When a surface Al atom (bonded to 6 O; 2.8 Å below the surface's top heavy atom) of amorphous Al$_{2}$O$_{3}$ surface with OH at an areal density of 7.2 nm⁻² is calculated with HSE06 ΔSCF on r2SCAN+rVV10 geometries (remark: one small patch, and a learned potential made the glass; the surface is metastable, as it has a lower form; its calibration, in a metal, may not carry over), the Al 2p3/2 photoelectron peak position on a vacuum-referenced binding-energy scale calibrated with one experimental line is 79.62 eV. When a surface Al atom (bonded to 6 Ru and 4 Al, and to Cl and W of the adsorbate; level with the adsorbate-free surface's top heavy atom) beside reacted WOCl4 (split into Cl3OW (on Al and Ru) and Cl (on Al and Ru)) on clean RuAl(110) slab (at a coverage of 1.00/nm²) is calculated with RPBE ΔSCF on r2SCAN+rVV10 geometries (remark: its lab check passed, but had no case like this; its calibration, in a metal, may not carry over; other products may be lower), the Fermi-referenced Al 2p3/2 XPS binding energy calibrated to a single measured peak is 72.45 eV. We ran r2SCAN ΔSCF on r2SCAN+rVV10 geometries on a surface Al atom (bonded to 6 Ni and 4 Al, and to I of the adsorbate; 0.1 Å below the adsorbate-free surface's top heavy atom; one of 4 alike) beside reacted SiI4 (split into Si (on Al and Ni) and 4 × I (on Al and Ni)) on clean NiAl(110) slab (at a coverage of 1.08/nm²) (remark: its lab check passed, but had no case like this; its calibration, in a metal, may not carry over; other products may be lower) and found that its Fermi-referenced Al 2p3/2 XPS binding energy calibrated to a single measured peak is 72.70 eV.